Calculated properties

Formula; Space group; Case; Theory; Result
Mn₃Si₄; I4/mmm, No. 139; point defect Ge_Si (next to 8 Mn and 6 Si), 1-in-20 replacement; PBEsol+DMFT; "highest long-lived on-site d-electron moment in the paramagnetic (PM) phase 0.503 μ_B; maximum instantaneous local moment of a d shell 1.875 μ_B"
Fe₅Co₇; P3m1, No. 156; point defect Ru_Fe (site 5 of 5), Ru doping level: 20%; PBEsol+DMFT; "highest long-lived on-site d-electron moment in the paramagnetic (PM) phase 1.331 μ_B; maximum instantaneous local moment of a d shell 2.213 μ_B"
Zr2VFe3; P63/mmc; -; PBEsol+DMFT; "highest long-lived on-site d-electron moment in the paramagnetic (PM) phase 0.780 μ_B; maximum instantaneous local moment of a d shell 1.995 μ_B; quasiparticle mass enhancement factor m*/m_b 1.802"
W2TiSiC4; P3m1; -; PBEsol+DMFT; "highest long-lived on-site d-electron moment in the paramagnetic (PM) phase 0.096 μ_B; maximum instantaneous local moment of a d shell 1.481 μ_B"
Ni₅Al₃; Cmmm, No. 65; -; PBEsol+DMFT; "highest long-lived on-site d-electron moment in the paramagnetic (PM) phase 0.064 μ_B; maximum instantaneous local moment of a d shell 0.991 μ_B; quasiparticle mass enhancement factor m*/m_b 1.293"
NbNi₅; P-1, No. 2; -; PBEsol+DMFT; "highest long-lived on-site d-electron moment in the paramagnetic (PM) phase 0.119 μ_B; maximum instantaneous local moment of a d shell 1.742 μ_B; quasiparticle mass enhancement factor m*/m_b 1.519"
ScCoCuSn; F-43m, No. 216; point defect V_Cu×, 32-atom simulation cell; PBEsol+DMFT; "highest long-lived on-site d-electron moment in the paramagnetic (PM) phase 0.734 μ_B; maximum instantaneous local moment of a d shell 1.476 μ_B"
Sr₃Mn₂FeO₉; P3m1, No. 156; point defect Rb_Sr (site 2 of 3), 1-in-9 replacement; PBEsol+DMFT; "highest long-lived on-site d-electron moment in the paramagnetic (PM) phase 3.350 μ_B; maximum instantaneous local moment of a d shell 3.550 μ_B"